Computed values

Formula & Space group & Case & Method & Remark & Substitution energy [eV] \\
\hline
ZrTiTa₂Si₈ & Pmm2 & Pb incorporated on the Ti sublattice, substituted fraction x = 1/4 & SevenNet-0 (machine-learned potential) & - & 4.5 \\
CsLiTlBi & R3m & Ge incorporated on the Bi sublattice, substituted fraction x = 1/8 & MACE-MPA-0 (machine-learned potential) & - & 1.0 \\
HfTaB₄ & P6/mmm & Zr incorporated on the Hf sublattice, substituted fraction x = 1/4 & optB88-vdW & doubtful: it includes the strain energy of another functional's geometry & 0.2 \\
In₃AlP₂As₂ & Amm2 & Ga incorporated on the In sublattice (site 2 of 2), substituted fraction x = 1/12 & vdW-DF3-opt2 & doubtful: it includes the strain energy of another functional's geometry & -0.3 \\
Y6AsN2S2 & C2/m & Ti substituting for Y (site 1 of 2), 1 in 24 & vdW-DF3-opt2 & doubtful: it includes the strain energy of another functional's geometry & 1.5 \\
YPt₆Ga & P4/mmm & Zn incorporated on the Ga sublattice, substituted fraction x = 1/4 & HSE06 & doubtful: it includes the strain energy of another functional's geometry & 0.6 \\
HfRh4Zn2Si & P4/mmm & Al substituting for Si, 1 in 4 & r2SCAN+SOC & doubtful: it includes the strain energy of another functional's geometry & -0.7 \\
SnGe & P-1 & Sb substituting for Sn (site 2 of 3), 1 in 12 & PBEsol & - & 0.4 \\
B₁₃C₂ & R3̄m & Ga incorporated on the B sublattice (next to 5 B and 1 C), substituted fraction x = 1/52 & BEEF-vdW & doubtful: it includes the strain energy of another functional's geometry & 2.6 \\
HfZr2SnS8 & P3m1 & Sb substituting for S (site 1 of 8), 1 in 24 & LDA & doubtful: it includes the strain energy of another functional's geometry & 2.2 \\
enargite-type Cu₃PSe₄ & - & S incorporated on the Se sublattice (site 3 of 3), substituted fraction x = 1/16 & PBEsol & - & -0.3 \\
Cd₃SSeTe & Cc & Bi incorporated on the Te sublattice, substituted fraction x = 1/6 & r2SCAN+D3(BJ)-ATM & doubtful: it includes the strain energy of another functional's geometry & 2.2 \\
wolframite-type MgWO₄ & P2/c & Re incorporated on the Mg sublattice, substituted fraction x = 1/4 & LDA & doubtful: it includes the strain energy of another functional's geometry & 6.2 \\
TiAlN₂ & I4̄2d & Ga incorporated on the Al sublattice, substituted fraction x = 1/8 & OFR2 & doubtful: it includes the strain energy of another functional's geometry & 1.9 \\
Nb₃In & Pm3̄n & Ga incorporated on the In sublattice, substituted fraction x = 1/8 & r2SCAN+D3(BJ) & - & -0.7 \\
NbS & P3m1 & Zn incorporated on the Nb sublattice, substituted fraction x = 1/18 & PBEsol & - & 1.9 \\
NbV₂ & P6₃/mmc & Mn incorporated on the vanadium sublattice (6-fold site), substituted fraction x = 1/24 & HSE06 & - & 1.0 \\
SrIrBN & P4/nmm & C substituting for N, 1 in 8 & PBEsol & - & 3.7 \\
BaSi₂ & R3̄m & Sr incorporated on the Ba sublattice, substituted fraction x = 1/8 & mBEEF & - & 0.0 \\
Ti₃AlC₂ & P6₃/mmc & Na incorporated on the Ti sublattice (3-fold site), substituted fraction x = 1/24 & PBEsol & - & 5.0 \\
TaRe3S4Te4 & R3m & Sb substituting for Ta, 1 in 4 & PET-OMAD-S (machine-learned potential) & - & 3.1 \\
Ag₈Sn & I4/mmm & Cu incorporated on the Ag sublattice (next to 10 Ag and 2 Sn), substituted fraction x = 1/24 & PET-OMat-S (machine-learned potential) & - & 0.3 \\
WTiSiC₃ & P3m1 & N incorporated on the C sublattice (next to 1 Ti and 3 W), substituted fraction x = 1/12 & PET-OMAD-S (machine-learned potential) & - & -1.7 \\
Sr₂Zn₄InAl₃ & C222 & Ga incorporated on the Zn sublattice (site 2 of 3), substituted fraction x = 1/12 & PBEsol & - & -0.4 \\
D022 NbAl3 & I4/mmm & Au substituting for Nb, 1 in 9 & LDA & doubtful: it includes the strain energy of another functional's geometry & 2.0 \\
LaPt₄Ag & F4̄3m & Ni incorporated on the Pt sublattice, substituted fraction x = 1/16 & HSE06 & - & 0.9 \\
K₂CN₂ & C2/m & Ba incorporated on the K sublattice, substituted fraction x = 1/14 & PBEsol & - & 0.8 \\
Ti₈Al & I4/mmm & Ta incorporated on the Ti sublattice (next to 2 Al and 10 Ti), substituted fraction x = 1/24 & WC & doubtful: it includes the strain energy of another functional's geometry & 0.2 \\
InAl₄BAs₆ & P3m1 & Zn incorporated on the In sublattice, substituted fraction x = 1/4 & r2SCAN+rVV10 & doubtful: it includes the strain energy of another functional's geometry & -0.1 \\
Co₂Al₅ & P6₃/mmc & W incorporated on the Co sublattice (12-fold site), substituted fraction x = 1/8 & r2SCAN+rVV10 & - & 2.1 \\
Mg₃ZnO₄ & P4̄3m & Cu incorporated on the Zn sublattice, substituted fraction x = 1/4 & PBEsol & - & 2.7 \\
La7Rh3 & P63mc & Ni substituting for Rh, 1 in 12 & PBEsol & doubtful & 0.9 \\